Computed values

ordered PbGe0.5Sn0.5 (R-3m, no. 166)
functional: r²SCAN+SOC
mean atomic volume: 35.2 Å³ per atom

Pb3 Sn1 Te4 (R-3m, no. 166)
functional: DFT-PBEsol
mean atomic volume: 32.8 Å³ per atom

Cd4 Te7 Zn3 (R3m, no. 160)
functional: Stillinger-Weber (force field)
mean atomic volume: 31.4 Å³ per atom

9R perovskite BaSiO3, -4.5% axial strain in the [1-100] direction
functional: AM05
mean atomic volume: 11.5 Å³ per atom